Simulation summary

1. UAg$_2$Si$_2$ (I4/mmm): MACE-MPA-0 (machine-learned potential) Debye temperature from elastic constants 290.1 K